Simulation summary

compound	case	method	remark	result
gas-phase dissociative ionization e⁻ + MoO(acac)2 → MoO(acac)⁺ + acac + 2 e⁻	acac: acetylacetonato	B2GP-PLYP-D3(BJ)//ωB97X-D3(BJ)	not checked against measurements	thermochemical threshold energy at 0 K 10.97 eV
S_Ir defect 4.4 Å below the Ir(111) surface	-	rev-vdW-DF2	-	height of S above the clean surface's top atoms -4.45 Å; displacement of S from the lattice site 0.56 Å; distance from S to the nearest Ir 2.32 Å; Bader charge of S -0.13 e; largest displacement of a host atom 0.07 Å